PBEsol + Kubo-Greenwood run on cubic RuAl (ruthenium monoaluminide) (Pm-3m), random distribution of interstitial boron, defect-to-lattice-site ratio 11.8:100, frozen ions, orientationally averaged (remark: not checked against measurements) finished: residual resistivity ρ0 = 41.1 μΩ-cm, ρ_res/c (c = defect concentration) = 3.5 μΩ cm per % of sites
LDA + Kubo-Greenwood on PBEsol geometries run on cubic Ta (elemental tantalum) (Im-3m), Pd randomly substituted for Ta, defect-to-lattice-site ratio 12.0:100, frozen ions, orientationally averaged finished: residual resistivity ρ0 = 46.8 μΩ-cm, ρ_res/c (c = defect concentration) = 3.9 μΩ cm per % of sites
LDA + Kubo-Greenwood on PBEsol geometries run on cubic Al3Sc (scandium trialuminide) (Pm-3m), Ti randomly substituted for Sc, 12% of Sc sites, equivalent to 2.9 per 100 total lattice sites, no thermal vibrations, isotropic average (remark: over 15% unsure, as the sampled cells differ; the extrapolation to zero broadening is over 20% unsure) finished: residual resistivity ρ0 = 6.5 μΩ-cm, ρ_res/c (c = defect concentration) = 2.3 μΩ cm per % of sites